DFT results

* InScLa6 in P4/mmm, tetragonal: r2SCAN volume 34 Å³/atom
* ReTiCe2N6 in P21/c, monoclinic: r2SCAN states at Fermi level with spin-orbit coupling 0.38 per eV per atom